First-principles data

According to PBEsol, the (010) surface plane of orthorhombic Ag2W3 [Fmmm] (8.9 Å film) has an average distance from each atom to its closest neighbor of 2.677 angstrom, a z_max − z_min of the slab's atomic positions of 6.915 angstrom and a shortest interatomic distance of 2.567 angstrom.
At the PBEsol level, a neutral Ag vacancy in AgAlSeTe [I212121] (32-atom cell) (remark: doubtful) shows a net spin magnetisation per cell of 0.012 μ_B and a max. atomic spin moment ms of 0.001 μ_B.
According to PBE, the (110) surface of Ta3NbC4 [P4/mmm] (4.5 Å film) has an average distance from each atom to its closest neighbor of 2.154 angstrom, a z_max − z_min of the slab's atomic positions of 2.313 angstrom and a shortest interatomic distance of 2.146 angstrom.
According to PBEsol, SnGeSi2O8 [Imm2] has a unit-cell edge length a of 6.164 angstrom, a b lattice parameter of 6.316 angstrom, a lattice parameter c of 5.748 angstrom, a crystal density of 5.573 g/cm^3, an average distance from each atom to its closest neighbor of 1.805 angstrom and a mean separation ⟨d⟩ between silicon and its 6 closest neighbors of 1.826 angstrom.
At the PET-OMAD-S (machine-learned potential) level, As substituting for Se (next to 6 Sb) in GeSb2Se4 [R3m] (1 in 16) (remark: doubtful: it includes the strain energy of another functional's geometry) shows a ΔE_sub of 0.72 eV.
At the r2SCAN level, monoclinic Ge6PbSi4Sn [Pm] shows an electronic DOS in a window of about ±0.4 eV centered on the Fermi energy of 0.038 states/eV per atom.
According to r2SCAN+D4, a sheet of GaSe has an electron affinity (EA) of 3.51 eV.
According to LDA, tetragonal Cl2ILi3 [I4/mmm] has a bulk elastic modulus of 32 GPa.
At the r2SCAN level, the (111) surface plane of cubic dibarium silicide [Fm-3m] (4.6 Å film) shows a theoretical minimum direct band gap of 0.940 eV.
At the PBE0@PBE level, rock-salt CaSe [Fm-3m] shows a theoretical maximum gap around the Fermi energy of 3.843 eV and a theoretical HOMO-LUMO energy gap ΔEHL of 3.843 eV. Measurements on it find a band gap of 3.85 eV (NaCl type, single crystal, 2 K, indirect, X conduction band to Γ valence band).
According to PBEsol, orthorhombic NbO8V3 [C222] has a volume per atom of 11.3 Å3/atom.
According to PBEsol, the (110) surface plane of tetragonal chromium disilicide [I4/mmm] (8.7 Å film) (remark: doubtful) has a surface energy of 2.29 J m⁻².
According to LDA, vanadium substituting for W in tetragonal tungsten silicide (20% V) has an electronic DOS in a window of about ±0.4 eV centered on the Fermi energy of 0.227 states/eV per atom.
At the PBE0 level, skutterudite cobalt triantimonide shows a theoretical maximum gap around the Fermi energy of 1.384 eV and a theoretical HOMO-LUMO energy gap ΔEHL of 1.384 eV. Experiment gives it a band gap of 0.23 eV (skutterudite).
According to PBE+D3(BJ), a 2D form of monoclinic MoO4W [Cm] (2 layers) has an average distance from each atom to its closest neighbor of 2.037 angstrom, a z_max − z_min of the atomic positions of 7.500 angstrom and an average spacing between neighboring layers of 5.031 angstrom.
According to LDA, cubic BiInIr [F-43m] has a volume per atom of 22.4 Å3/atom.
At the PBE level, the (110) surface plane of zinc blende cadmium monosulfide (16.7 Å film) shows a VBM depth below vacuum of 5.99 eV. Experiment gives CdS (phase not stated) an ionisation energy of 6.7 eV (single crystal, (110) face, 1x1 surface).
According to r2SCAN, Ge substituting for Ga in tetragonal GaHf2Sb3 [P-4m2] (1 in 4) has a unit-cell edge length a of 3.912 angstrom, a lattice parameter c of 8.658 angstrom, a mean distance between the dopant and its 8 nearest neighbours of 2.874 angstrom and a ΔV_atom/V_atom of 0.085 %.
At the PBEsol level, the (100) surface of Ba2CaB2O6 [C2/m] (4.2 Å film) shows an average distance from each atom to its closest neighbor of 1.707 angstrom, a z_max − z_min of the slab's atomic positions of 3.922 angstrom and a shortest interatomic distance of 1.371 angstrom.
At the r2SCAN level, a neutral Pd-on-Pt antisite (site 1 of 2) in PtPd2NiSi4 [Pm] (32-atom cell) shows an electronic DOS in a window of about ±0.4 eV centered on the Fermi energy of 0.263 states/eV per atom.
According to PBE, monoclinic hafnium germanate [P2/c] (remark: doubtful) has a hole eff. mass (directional harmonic avg.) of 2.622 m₀.
At the PBE level, a neutral missing Pt atom (site 1 of 3) in triclinic GePdPt [P1] (27-atom cell, from the pure elements) shows a defect formation enthalpy ΔHf of 0.43 eV.
At the PBEsol level, MnFe2Ni3 [P2/m] shows a volume per atom of 10.8 Å3/atom.
At the PBEsol level, the (001) surface plane of monoclinic CoGeRuSi [P2_1] (14.1 Å film) shows a net magnetization of 0.21 μB per atom.
According to HSEsol, the (010) surface plane of marcasite-type ruthenium diphosphide (11.7 Å film) has a theoretical band gap of 1.06 eV. In the lab, bulk RuP2 (Pnnm) shows an optical gap of 0.8 eV (298 K).
At the PBEsol level, monoclinic Al8Nb2TaTi [Cm] shows an electronic DOS in a window of about ±0.4 eV centered on the Fermi energy of 0.438 states/eV per atom and an alloy formation enthalpy from the Cm parent compounds Ti3TaAl8 and Nb3TaAl8 of -2.044 meV/atom.
At the PW91 level, the (11-20) surface plane of trigonal CdSSeZn [P3m1] (6.2 Å film) shows a VBM depth below vacuum of 6.06 eV.
According to PBEsol, the (11-20) surface of Ga5As4Sb [R3m] (8.1 Å film) has an average distance from each atom to its closest neighbor of 2.460 angstrom, a z_max − z_min of the slab's atomic positions of 7.286 angstrom and a shortest interatomic distance of 2.423 angstrom.
According to PBEsol+U, monoclinic GeHfO8TiZr [P2] has a Hill shear modulus of 52.10 GPa, a polycrystalline Young's modulus (Hill) of 142.9 GPa, a highest zone-center phonon frequency of the computed cell of 807.4 cm^-1, an alloy formation enthalpy from the C222 parent compounds Hf2ZrTiO8 and Ge2ZrTiO8 of 9.146 meV/atom, a Poisson's ratio (Voigt–Reuss–Hill average) of 0.371 and a longitudinal acoustic velocity (polycrystalline average) of 6.668 km/s.
According to PBEsol, monoclinic Ga3InO6 [Cm] has a ΔHf of -1.87 eV per atom.
At the MACE-MPA-0 (machine-learned potential) level, Zr substituting for Ti (next to 3 S and 3 Se) in monoclinic S2SeTi3 [Cm] (1 in 18) shows a ΔE_sub of -0.06 eV.
According to MACE-MPA-0 (machine-learned potential), Pb4Se3S [Pm-3m] has a volume per atom of 29.5 Å3/atom.